DFT results

2H-VTe2 [P63/mmc]
functional: r2SCAN+rVV10+SOC
total magnetic moment per atom: 0.35 Bohr magnetons per atom

MgCr2O5 [Cmcm]
functional: r2SCAN meta-GGA
total magnetic moment per atom: 0.50 Bohr magnetons per atom

HfZrMn4 [F-43m]
functional: PBEsol+SOC
total magnetic moment per atom: 0.45 Bohr magnetons per atom

L10 MnAl, (110) plane strained biaxially by -2.4%, remaining dimensions unchanged
functional: HSE03
total magnetic moment per atom: 1.80 Bohr magnetons per atom

BaMnGe [P4/nmm], -3% biaxial strain in the (100) plane, other dimensions held
functional: r2SCAN+rVV10
total magnetic moment per atom: 1.31 Bohr magnetons per atom

TaTi2CN2 [Cm]
functional: DFT-LDA
total magnetic moment per atom: 0.00 Bohr magnetons per atom

YTiAu2Ge2 [P3m1], on the lattice of YScAu2Ge2
functional: r2SCAN meta-GGA
total magnetic moment per atom: 0.20 Bohr magnetons per atom

MnPdNi10 [C2/m]
functional: HSEsol
total magnetic moment per atom: 1.06 Bohr magnetons per atom